Computed values

Compound; Symmetry; Case; Theory; Result
NaLi2Lu3Rh3Sb3; Imm2; -; SevenNet-0 (machine-learned potential); volume per atom 18.4 A^3/atom
La3Bi2Te; P-3m1; (11-20) surface plane, t_film = 4.6 Å; HSE06; WF 2.96 eV